Computed values

Calculations on a (100) slab of TaNb₂Ge₂ (P4/mbm, #127) (3.4 Å film) with HSE (remark: doubtful: it includes the strain energy of another functional's geometry) yield a surface energy γ of 2.55 J m⁻².
Calculations on a (110) slab of Fe₂CoPd₃ (P4/mmm, #123) (7.5 Å film) with vdW-DF-C09 (remark: doubtful: it includes the strain energy of another functional's geometry) yield a surface energy γ of 2.47 J m⁻².
Calculations on the (010) surface of AgInTiS3 (Cmcm) (22.7 Å film) with DFT-LDA (remark: doubtful: it includes the strain energy of another functional's geometry) yield a surface energy γ of 0.54 J m⁻².
With MS-PBEl, we obtain for a (010) slab of HfAu₅ (Cmmm, #65) (12.0 Å film) (remark: doubtful: it includes the strain energy of another functional's geometry) a surface energy γ of 0.96 J m⁻².
Calculations on a (112̄0) slab of ZnGeN₂ (R3m, #160) (8.0 Å film) with PET-MAD-S 1.6 (machine-learned potential) yield a surface energy γ of 1.38 J m⁻².
With GGA-PBEsol, we obtain for a (010) slab of IrNi₅ (Cm, #8) (7.6 Å film) a surface energy γ of 2.75 J m⁻².
Calculations on a (101̄0) slab of Hf₃Co₂Au₃ (P6̄2m, #189) (6.0 Å film) with HSE12s (remark: doubtful: it includes the strain energy of another functional's geometry) yield a surface energy γ of 2.49 J m⁻².
Calculations on a (110) slab of pyrite-type PbO₂ (Pa3̄, #205) (3.8 Å film) with WC (remark: doubtful: it includes the strain energy of another functional's geometry) yield a surface energy γ of 0.69 J m⁻².
Calculations on a (110) slab of Nb₅W₃ (P4/mmm, #123) (11.4 Å film) with r2SCAN+SOC yield a surface energy γ of 2.68 J m⁻².
Calculations on the (010) surface of Ca2PtAu (Amm2) (5.8 Å film) with r2SCAN+SOC (remark: doubtful: it includes the strain energy of another functional's geometry) yield a surface energy γ of 1.00 J m⁻².
Calculations on a (110) slab of Sc₄PS₄ (I4/m, #87) (5.8 Å film) with MACE-MPA-0 (machine-learned potential) yield a surface energy γ of 0.93 J m⁻².
With MS-PBEl, we obtain for the (11-20) surface of SrMgZn2Si2 (P-3m1) (6.3 Å film) (remark: doubtful: it includes the strain energy of another functional's geometry) a surface energy γ of 0.79 J m⁻².
Calculations on the (110) surface of CsK4H5 (C2/m) (11.5 Å film) with r2SCAN+SOC yield a surface energy γ of 0.32 J m⁻².
With GGA-PBEsol, we obtain for a (010) slab of Ti₃AuAl₂ (Cmmm, #65) (5.9 Å film) a surface energy γ of 1.97 J m⁻².
Calculations on a (001) slab of AuCuIn (I4/mmm, #139) (13.6 Å film) with GGA-PBEsol yield a surface energy γ of 0.79 J m⁻².
Calculations on a (110) slab of CaMg₄La₅ (P4/mmm, #123) (11.1 Å film) with PET-OMat-S (machine-learned potential) yield a surface energy γ of 0.63 J m⁻².
Calculations on the (110) surface of Ag9Cu (P4/mmm) (6.1 Å film) with EAM (force field) yield a surface energy γ of 0.95 J m⁻².
Calculations on a (112̄0) slab of TiCrC (R3m, #160) (5.9 Å film) with GGA-PBEsol yield a surface energy γ of 3.24 J m⁻².
With r²SCAN, we obtain for a (112̄0) slab of RbNiInCl₆ (P312, #149) (9.5 Å film) a surface energy γ of 0.25 J m⁻².
With HSE, we obtain for a (101) slab of PdAuAl₄ (P4/mmm, #123) (13.7 Å film) (remark: doubtful: it includes the strain energy of another functional's geometry) a surface energy γ of 1.25 J m⁻².
Calculations on a (112̄0) slab of GaAl₃As₂Sb₂ (P3m1, #156) (10.4 Å film) with DFT-LDA (remark: doubtful: it includes the strain energy of another functional's geometry) yield a surface energy γ of 0.65 J m⁻².
Calculations on a (112̄0) slab of Sb₃Te₂ (R3̄m, #166) (10.5 Å film) with PET-OMat-S (machine-learned potential) yield a surface energy γ of 0.37 J m⁻².
With GGA-PBEsol, we obtain for the (001) surface of Mg5TiIr6 (Immm) (19.5 Å film) a surface energy γ of 1.84 J m⁻².
Calculations on a (110) slab of Y₅Cu₄Ga (P4/mmm, #123) (9.7 Å film) with PET-MAD-S 1.6 (machine-learned potential) yield a surface energy γ of 1.04 J m⁻².